{"compound": "rutile SnO2", "space_group": "P42/mnm", "system": "-3% uniaxial strain along [110]", "method": "HSE06+BSE", "n at 589 nm including e–h interaction": 2.062, "measured": "unstrained SnO2 (P42/mnm): refractive index = 2 (at 589 nm)"}
{"compound": "rhombohedral YCsSSe", "space_group": "R3m", "method": "r2SCAN", "remark": "doubtful", "direction-averaged hole mass mh (harmonic mean) [mₑ]": 0.679}